DFT results

compound  space group  functional  result
Ga₄Ir₃Ca  P4/mmm, #123  r²SCAN  spectral width of the indefinite-permittivity range 0.00 eV; average interband ε₂ between 800 and 2500 nm 40
Al₄Ga₃Ba₂Ge  P-4m2, #115  r²SCAN  reflectivity for light of wavelength 450 nm 62 %; reflectivity for light of wavelength 550 nm 60 %; reflectivity for light of wavelength 633 nm 57 %; reflectivity for light of wavelength 650 nm 56 %
PdIr₂YB  P4/mmm, #123  r²SCAN  ωp 2.63 eV; square root of the mean-square Fermi velocity 4.94 ×10⁵ m/s; interconnect figure of merit ρλ 38.9 ×10⁻¹⁶ Ω m²; lowest plasma frequency ωp 2.38 eV; highest plasma frequency ωp in any direction 3.06 eV; ρλ product along the best axis 25.1 ×10⁻¹⁶ Ω m²
La₉Sb₅O₅  P4/n, #85  r2SCAN+rVV10  CIE L* 65; CIELAB a* -1; CIELAB b* (+ yellow, − blue) 1; C* (CIELAB color) 1